Formula  System  Theory  Remark  Result
solution-phase reaction H₂O₂ + Ge(SiH₃)₂(OSiH₃)₂ → H₂O + Ge(SiH₃)(OSiH₃)₃ (solvent: water)  undissociated molecules at 1 mol/L in pure water, no explicit solvent  ωB97M-V/SMD//B3LYP-D4  checked against only a few measurements  Gibbs free energy change for the reaction at 25 °C -456.5 kJ/mol; Eel(products) − Eel(reactants) -473.7 kJ/mol
the aqueous reaction HF + Ge(OH)(GeH3)2(SiH3) → GeH4 + GeF(OH)(GeH3)(SiH3)  undissociated molecules at 1 mol/L in pure water, no explicit solvent  r²SCAN-D4/SMD//B3LYP-D4  checked against only a few measurements; the continuum hydrates HF too weakly  Gibbs free energy change for the reaction at 25 °C -43.3 kJ/mol
solution-phase reaction H₂O₂ + GeH(OH)(SiH₃)₂ → H₂O + GeH(OH)(SiH₃)(OSiH₃) (solvent: water)  undissociated molecules at 1 mol/L in pure water, no explicit solvent  r²SCAN-D4/SMD//B3LYP-D4  checked against only a few measurements  Gibbs free energy change for the reaction at 25 °C -437.4 kJ/mol
aqueous reaction H2O + [SiF3(OB(OH)3)]⁻ → [B(OH)4]⁻ + SiF3(OH)  undissociated molecules at 1 mol/L in pure water, no explicit solvent  LC-ωPBE-D3(BJ)/SMD//B3LYP-D4  checked against only a few measurements  Gibbs free energy change for the reaction at 25 °C 26.9 kJ/mol
SiF₃(OSiH₃)(aq) + H₃PO₄(aq) → SiF₃(OP(O)(OH)₂)(aq) + SiH₃(OH)(aq)  undissociated molecules at 1 mol/L in pure water, no explicit solvent  ωB97M-V/SMD//B3LYP-D4  checked against only a few measurements  Gibbs free energy change for the reaction at 25 °C 25.9 kJ/mol; Eel(products) − Eel(reactants) 24.5 kJ/mol
solution-phase reaction CH₃C(O)OOH + SiF(SiH₃)₃ → CH₃COOH + SiF(SiH₃)₂(OSiH₃) (solvent: water)  undissociated molecules at 1 mol/L in pure water, no explicit solvent  ωB97M-V/SMD//B3LYP-D4  checked against only a few measurements  Gibbs free energy change for the reaction at 25 °C -521.2 kJ/mol; Eel(products) − Eel(reactants) -528.0 kJ/mol
aqueous reaction [BF4]⁻ + H2O → HF + [BF3(OH)]⁻  undissociated molecules at 1 mol/L in pure water, no explicit solvent  r²SCAN-D4/SMD//B3LYP-D4  ωB97M-V favors borates' fluorination far too much, to judge by measurements; the continuum hydrates HF too weakly  Gibbs free energy change for the reaction at 25 °C 52.0 kJ/mol
solution reaction HF + SiF₃(OS(O)₂(OH)) → SiF₄ + H₂SO₄ (solvent: water)  undissociated molecules at 1 mol/L in pure water, no explicit solvent  ωB97M-V/SMD//B3LYP-D4  checked against only a few measurements; the continuum hydrates HF too weakly  Gibbs free energy change for the reaction at 25 °C -61.4 kJ/mol; Eel(products) − Eel(reactants) -54.9 kJ/mol
aqueous-phase reaction of Ga(OH)₂(OGa(OH)₂(H₂O))(H₂O) with HCl to give GaCl(OH)₂(H₂O) and Ga(OH)₃(H₂O)  undissociated molecules at 1 mol/L in pure water, no explicit solvent  DLPNO-CCSD(T)/CBS//B3LYP-D4 plus ωB97M-V/SMD solvation  checked against only a few measurements  Gibbs free energy change for the reaction at 25 °C -29.4 kJ/mol
solution-phase reaction SiHF₂(GeH₃) + H₂O₂ → H₂O + SiF₂(OH)(GeH₃) (solvent: water)  undissociated molecules at 1 mol/L in pure water, no explicit solvent  DLPNO-CCSD(T)/CBS//B3LYP-D4 plus ωB97M-V/SMD solvation  checked against only a few measurements  Gibbs free energy change for the reaction at 25 °C -463.6 kJ/mol
formation of Si(NH₂)₂(OSiH₃)(OP(O)(OH)₂) and SiH₃(NH₂) from Si(NH₂)₂(OSiH₃)(NHSiH₃) and H₃PO₄ in water  undissociated molecules at 1 mol/L in pure water, no explicit solvent  PBE0-D3(BJ)/SMD//B3LYP-D4  checked against only a few measurements  Gibbs free energy change for the reaction at 25 °C -58.7 kJ/mol
aqueous reaction H3PO4 + Sn(OH)2(CH3)(OSn(OH)2(CH3)) → Sn(OH)3(CH3) + Sn(OH)2(CH3)(OP(O)(OH)2)  undissociated molecules at 1 mol/L in pure water, no explicit solvent  PBE0-D3(BJ)/SMD//B3LYP-D4  checked against only a few measurements  Gibbs free energy change for the reaction at 25 °C -31.0 kJ/mol
solution-phase reaction H₂O + SiH₃(NHSiH₃) → SiH₃(NH₂) + SiH₃(OH) (solvent: water)  undissociated molecules at 1 mol/L in pure water, no explicit solvent  DLPNO-CCSD(T)/CBS//B3LYP-D4 plus ωB97M-V/SMD solvation  checked against only a few measurements  Gibbs free energy change for the reaction at 25 °C -27.7 kJ/mol
solution-phase reaction H₂O + SiH₂(OH)(GeH₃) → SiH₂(OH)₂ + GeH₄ (solvent: water)  undissociated molecules at 1 mol/L in pure water, no explicit solvent  r²SCAN-D4/SMD//B3LYP-D4  checked against only a few measurements  Gibbs free energy change for the reaction at 25 °C -98.0 kJ/mol
aqueous reaction HF + H9FN6Si4 (SMILES F[Si]12N[SiH]3N[SiH](N[SiH](N3)N1)N2) → H10F2N6Si4 (SMILES N[SiH]1N[SiH]2N[SiH](N1)N[Si](F)(F)N2)  undissociated molecules at 1 mol/L in pure water, no explicit solvent  PBE0-D3(BJ)/SMD//B3LYP-D4  checked against only a few measurements; the continuum hydrates HF too weakly  Gibbs free energy change for the reaction at 25 °C -130.0 kJ/mol
aqueous reaction CH3COOH + Si(OH)3(OB(OH)2) → B(OH)2(OC(O)(CH3)) + Si(OH)4  undissociated molecules at 1 mol/L in pure water, no explicit solvent  r²SCAN-D4/SMD//B3LYP-D4  checked against only a few measurements  Gibbs free energy change for the reaction at 25 °C 19.2 kJ/mol